compound; system; method; remark; result
an O vacancy with added N near the interface of amorphous SiO2 on amorphous InGaZnO4; 3.1 Å into the amorphous InGaZnO4 from interface 2; r²SCAN; "one site in one model; a lower structure may be missing; not checked against measurements"; N binding energy at fixed charge state q = +2 (free-atom reference, positive = bound) 2.17 eV
N-decorated V_S near the interface between amorphous Al2O3 and monolayer MoS2; z = 1.5 Å into the MoS2 monolayer, with z = 0 at interface 1; HISS; "one site in one model; not checked against measurements"; "N binding energy at fixed charge state q = +1 (free-atom reference, positive = bound) 5.45 eV; N binding energy at fixed charge state q = 0 (free-atom reference, positive = bound) 5.44 eV; E_b (>0 bound, free N atom reference) with E_F at the VBM of ML MoS2 5.45 eV; binding energy of N relative to the free atom (positive = bound), Fermi energy at the gap centre of monolayer MoS2 5.66 eV; E_bind (free N atom reference, >0 = bound), E_F = E_CBM of single-layer MoS2 5.55 eV"